Simulation summary

crystal	symmetry	theory	directionally averaged hole effective mass (harmonic mean) [m0]
In2Al3P5	C2, No. 5	TASK	0.345